Computed values

| formula | symmetry | case | functional | IP [eV] | measured |
|---|---|---|---|---|---|
| HgS | - | thin (110)-oriented layer, approximately 10 Å thick, with Te on the outermost S sites | PBEsol | 4.61 | - |
| ordered PbS$_{0.5}$Se$_{0.5}$(11$\bar{2}$0) surface | #166 | 8.6 Å thick | PBE | 4.75 | - |
| In$_{5}$GaTe$_{2}$Se$_{4}$ | - | 2D slab | AM05 | 5.53 | - |
| hexagonal ZnS(11$\bar{2}$0) surface | - | 3.8 Å thick | r²SCAN | 6.55 | ZnS (phase not stated): ionisation energy 7.5 eV |